Calculated properties

antimony (Sb), slab cut parallel to the (0001) plane, approximately 7 Å thick / DFT-PBEsol / unit-cell parameter a: 4.327 Å / mean NN distance: 2.921 Å / vertical distance between the top and bottom atoms: 5.220 Å
Bi2Sb2Se3Te3 (Pm) / SevenNet-0 (machine-learned potential) / average volume per atom: 32.9 Å^3/atom
monoclinic Mg₃Zn₂HgO₆ (magnesium zinc mercury oxide) (C2, no. 5), (100)-oriented surface, film thickness 4.9 Å / DFT-PBEsol / calculated minimum direct band gap: 1.652 eV
tetragonal BiSi₂NbO₈ (I4̄m2, no. 119), F_O defect (2-fold site), 1 of 24 replaced / DFT-PBE (remark: doubtful: it includes the strain energy of another functional's geometry) / ΔE_sub: 0.16 eV